First-principles data

Crystal & System & Method & Remark & ΔE(stoichiometric → N-rich interface), with N taken from N₂ at 0 K, uncorrected [eV per N added] \\
\hline
a shorted capacitor of wurtzite Al0.67Sc0.33N (0001) between W(110) electrodes & 8 cation planes thick, ordered alloy with zigzag chains of the rarer cation, bcc W strained to fit the film, abrupt single-domain model, with 2/3 N added for each outermost cation at its top interface, polarized toward the top interface & PBEsol on r2SCAN+rVV10 geometries & not checked against measurements; includes any change in the interface's reconstruction & -2.06 \\